r²SCAN gives a Ga atom (bonded to 4 O at 1.79 to 1.89 Å) in amorphous InGaZnO4 (a-InGaZnO4) (pristine structure from quench run 7) (remark: such values missed their lab check; a learned potential made the glass) a quadrupole coupling C_Q of ⁷¹Ga of -17.9 MHz and a field-gradient asymmetry η of 0.67.

HSE06 on r2SCAN geometries predicts that a Ga atom (bonded to 4 O at 1.79 to 1.91 Å) in amorphous In-Ga mixed oxide with a molar In-to-Ga ratio of 1:5 (pristine structure from quench run 1) (remark: such values missed their lab check; a learned potential made the glass) has a quadrupole coupling C_Q of ⁷¹Ga of 23.9 MHz.

r²SCAN gives a Ga atom (bonded to 4 O; 3.75 Å from the defect) at interstitial H (charge +1; as a hydroxyl; nearest metals Ga at 2.4 Å, In at 2.6 Å, In at 2.6 Å, In at 2.9 Å and In at 3.2 Å) in amorphous In-Ga mixed oxide with a molar In-to-Ga ratio of 1:1 (remark: such values missed their lab check; a learned potential made the glass) a quadrupole coupling C_Q of ⁷¹Ga of 18.2 MHz and a field-gradient asymmetry η of 0.88.

HSE06 on r2SCAN geometries predicts that a Ga atom (bonded to 4 O; to 5 O without the defect; 2.24 Å from the defect) at an O vacancy (charge 0; the missing O was bonded to 4 Ga; nearest metals Ga at 1.4 Å, Ga at 2.0 Å, Ga at 2.1 Å, Ga at 2.2 Å and Ga at 3.4 Å) in amorphous Ga2O3 (a-Ga2O3) (remark: such values missed their lab check; a learned potential made the glass) has a quadrupole coupling C_Q of ⁷¹Ga of -18.0 MHz.

r²SCAN predicts that a Ga atom (bonded to 4 O; 2.98 Å from the defect) at interstitial H (charge -1; as H on metal; nearest metals Zn at 1.7 Å, In at 1.9 Å, Zn at 2.5 Å, Ga at 3.0 Å and In at 3.1 Å) in amorphous In-Ga-Zn oxide (In:Ga:Zn = 3:1:1) (remark: such values missed their lab check; a learned potential made the glass; usually not the lowest form at this charge) has a quadrupole coupling C_Q of ⁷¹Ga of 11.2 MHz and a field-gradient asymmetry η of 0.55.

HSE06 on r2SCAN geometries gives a Ga atom (bonded to 4 O; 3.90 Å from the defect) (the lower in coupling of 2 such) at an O vacancy holding one H (charge -1; as H on metal; the missing O was bonded to 3 Ga; nearest metals Ga at 1.5 Å, Ga at 1.6 Å, Ga at 2.1 Å, Ga at 2.7 Å and Ga at 3.4 Å) in amorphous mixed oxide of indium, gallium and zinc in the atomic proportions 1:4:1 (remark: such values missed their lab check; a learned potential made the glass; metals trap two of the electrons, and in HSE06 such forms are almost never as stable as charge +1) a quadrupole coupling C_Q of ⁷¹Ga of 17.6 MHz.

r²SCAN predicts that a Ga atom (with a share of the trapped electrons; neighbours O at 1.85, 1.89 and 1.90 Å; nearest metal In at 2.50 Å; 2.46 Å from the defect) at interstitial H (charge -1; as a hydroxyl; nearest metals Ga at 2.5 Å, Ga at 2.5 Å, In at 2.5 Å, In at 2.6 Å and In at 2.7 Å) in amorphous In-Ga mixed oxide with a molar In-to-Ga ratio of 3:1 (remark: such values missed their lab check; a learned potential made the glass; metals trap two of the electrons, and in HSE06 such forms are almost never as stable as charge +1) has a quadrupole coupling C_Q of ⁷¹Ga of -20.2 MHz and a field-gradient asymmetry η of 0.75.

HSE06 on r2SCAN geometries predicts that a Ga atom (bonded to 4 O; 2.84 Å from the defect) at interstitial H (charge -1; as H on metal; nearest metals Zn at 1.7 Å, Zn at 1.7 Å, Ga at 2.8 Å, Ga at 3.0 Å and Ga at 3.4 Å) in amorphous mixed oxide of indium, gallium and zinc in the atomic proportions 1:3:2 (remark: such values missed their lab check; a learned potential made the glass; usually not the lowest form at this charge) has a quadrupole coupling C_Q of ⁷¹Ga of -17.9 MHz.